Mg substituting for one Si atom 2.7 Å below the Si-terminated (10-11) surface of MoSi2 in its hexagonal form
functional: rev-vdW-DF2
z(Mg) − z(top atoms of clean surface): -2.72 Å
Mg off-centering distance: 0.03 Å
nearest-neighbor Mg–Si distance: 2.60 Å
nearest-neighbor Mg–Mo distance: 2.64 Å
net Bader charge of Mg: 1.48 e
maximum atomic displacement d_max in the host: 0.13 Å